* Al₃AsIn₃P₃Sb₂ [#25]: PBE average volume per atom 26.7 Å³/atom
* PtS₂Se₂Sn [#12]: HSE06@PBE calculated lowest direct band-gap energy E_dir 1.538 eV
* (0 0 1) iridium surface, 11.5 Å slab: PBEsol surface energy γ 3.23 J m⁻²
* (112̄0) AsIn₅P₂Sb₂ surface [#160], 8.7 Å slab: r²SCAN+rVV10 CBM depth below vacuum 3.93 eV